The initial uptake of tetrakis(ethylmethylamido)hafnium with no inhibitor on clean copper (100) versus OH-terminated amorphous SiO2 (4.1 OH/nm²) (gas-phase precursor at a pressure of 10 Pa) was studied in transition-state theory on rev-vdW-DF2//r²SCAN+rVV10 (no better than guessing on published processes) (remark: this method missed its lab check on sticking probabilities; first steps on ideal surfaces, not a film's selectivity; one patch of a glass that a learned potential made; the limits are for a further step that takes 1 s or no time; the slab has a lower form; this approach missed its lab check on selectivity; uptake on Cu(100) may be too high; uptake on SiO2 may be too high), where its lower bound on the uptake rate on Cu(100) relative to that on SiO2 at 250 °C, as log10 equals -2.8 and its lower bound on the uptake rate on Cu(100) relative to that on SiO2 at 350 °C, as log10 equals -3.8.